First-principles data

With r2SCAN, we obtain for BeRh$_{6}$Ce$_{2}$ (space group Fm$\bar{3}$m) an E$_{form}$ of -0.71 eV per atom.
With r2SCAN+rVV10, we obtain for Gd$_{3}$AsS$_{2}$ (space group P$\bar{3}$m1) an E$_{form}$ of -2.14 eV per atom.
Calculations on GaGeSb (space group P$\bar{3}$m1) with r2SCAN+rVV10 yield an E$_{form}$ of -0.05 eV per atom.
Calculations on CuZr$_{4}$N$_{2}$ (space group I4/mmm) with r2SCAN yield an E$_{form}$ of -1.17 eV per atom.
Calculations on Sc$_{3}$Sb$_{2}$ (space group P4/nmm) with r2SCAN+rVV10 yield an E$_{form}$ of -1.00 eV per atom.
With r2SCAN, we obtain for Sr$_{2}$PoTe (space group P4/nmm) an E$_{form}$ of -1.91 eV per atom.
In the lab, LuI3 (R-3) shows a formation enthalpy of -556.5 kJ/mol (298 K). With r2SCAN+rVV10, we obtain for LuI3 (space group P63/mmc) an E$_{form}$ of -1.40 eV per atom.
With r2SCAN+rVV10, we obtain for CdZn4Se5 (space group I-4m2) an E$_{form}$ of -0.80 eV per atom.
With r2SCAN, we obtain for AgTa$_{18}$Ge$_{11}$ (space group C2) an E$_{form}$ of -0.28 eV per atom.
With r2SCAN+rVV10, we obtain for ordered In$_{0.5}$Ga$_{0.5}$As$_{0.5}$P$_{0.5}$ (space group R3m) an E$_{form}$ of -0.34 eV per atom.
Calculations on Ru$_{4}$MnTa$_{3}$ (space group P4/mmm) with r2SCAN yield an E$_{form}$ of -0.44 eV per atom.
Calculations on GaZnAgS$_{3}$ (space group C222$_{1}$) with HSE06 yield an E$_{form}$ of -0.74 eV per atom.